Calculated properties

Au3 F2 H4 Li3 (Cm, No. 8) by HSE06 -> average nearest-neighbor distance for hydrogen atoms 1.608 angstrom, average nearest-neighbor distance for fluorine atoms 1.908 angstrom